Computed values

When V3S4Se2 [P3m1] is calculated with HSE06+D3(BJ), the maximum local spin moment is 1.107 μ_B.